Simulation summary

Within r²SCAN, a Ga dangling bond (backed by three N) with added NH2 near the interface of HfO2 on GaN(0001) (0.7 Å into the GaN from its (0001) gallium-face interface with HfO$_2$ (interface 1)) (remark: one site in one model; the passivant also bonds to other atoms; its depth differs with its charge; this method missed its lab check) is found to have a N–H bond length in charge state 0 of 1.017 angstrom, a ν̃_harm(N-H), charge state 0 of 3480 cm⁻¹, a N-H stretching-mode wavenumber including anharmonicity, charge state 0 of 3332 cm⁻¹, a N-D stretch frequency in the harmonic approximation, charge state 0 of 2543 cm⁻¹ and an anharmonic N-D stretching frequency, charge state 0 of 2464 cm⁻¹.